Simulation summary

Sr2YGaTe5 (space group Cmc21), (100) surface, ending in half a plane of Sr2YGaTe5 over Sr2YGaTe5 by r2SCAN+rVV10 -> outer atoms move out from slab middle (Sr) -0.24 Å, outer atoms move out from slab middle (Y) -0.40 Å, outer atoms move out from slab middle (Ga) -0.39 Å
(001) monoclinic HgIn₂Te₂ surface (space group P2₁/m), terminated by Hg over InTe by r2SCAN+rVV10 -> outer atoms move out from slab middle (Hg) -0.04 Å
Mg2PdIn (space group P4/mmm), (100) surface, ending in half a plane of PdIn over 2 Mg by r2SCAN meta-GGA -> outer atoms move out from slab middle (Pd) -0.16 Å, outer atoms move out from slab middle (In) 0.15 Å
(001) monoclinic Ba₃NF₃ surface (space group P2₁/m), terminated by F over Ba by r2SCAN meta-GGA -> outer atoms move out from slab middle (F) -0.16 Å
Ba9In4 (space group I4/m), (001) surface, ending in Ba9In4 over Ba9In4 by r2SCAN meta-GGA -> outer atoms move out from slab middle (In) -0.20 Å
(001) monoclinic La₂Te₄O₁₁ surface (space group C2/c), terminated by half a layer of O over Te by r2SCAN meta-GGA -> outer atoms move out from slab middle (O) -0.54 Å
(010) orthorhombic Ti₃WIr₂ surface (space group Cmmm), terminated by TiIr over TiW by r2SCAN meta-GGA -> outer atoms move out from slab middle (Ti) 0.06 Å, outer atoms move out from slab middle (Ir) -0.17 Å
WMo (space group P4/nmm), (100) surface, ending in WMo over WMo by r2SCAN meta-GGA -> outer atoms move out from slab middle (W) -0.10 Å, outer atoms move out from slab middle (Mo) -0.07 Å
(0001) trigonal Ba₃MgTa₂O₉ surface (space group P3̄m1), terminated by half a layer of Mg over Ba by r2SCAN meta-GGA -> outer atoms move out from slab middle (Mg) -0.56 Å
Y2Sc4Ge3O2 (space group I4/mmm), (101) surface, ending in ScO over Y by r2SCAN meta-GGA -> outer atoms move out from slab middle (O) -0.05 Å, outer atoms move out from slab middle (Sc) -0.07 Å
(100) orthorhombic Y₃Pd surface (space group Pnma), terminated by 2 Y over Pd by r2SCAN meta-GGA -> outer atoms move out from slab middle (Y) -0.26 Å
(210) tetragonal Mg₂InGa₂ surface (space group P4/mbm), terminated by half a layer of In over Ga by r2SCAN meta-GGA -> outer atoms move out from slab middle (In) -0.36 Å
(110) monoclinic BaIr₂Si₂ surface (space group P2₁/c), terminated by Ba over BaSi by r2SCAN meta-GGA -> outer atoms move out from slab middle (Ba) 0.04 Å
(101) triclinic C₈H₈DyNO₉ surface (space group P1̄), terminated by O over O and H by r2SCAN+rVV10 -> outer atoms move out from slab middle (O) 0.05 Å
geikielite (MgTiO₃) (space group R3̄), (0001)-oriented surface, terminated by Mg over 3 O by r2SCAN meta-GGA -> outer atoms move out from slab middle (Mg) -0.62 Å
Ca5VO6 (space group C2/m), (131) surface, ending in Ca5VO6 over Ca5VO6 by r2SCAN+U -> outer atoms move out from slab middle (O) -0.05 Å, outer atoms move out from slab middle (Ca) 0.00 Å, outer atoms move out from slab middle (V) -0.20 Å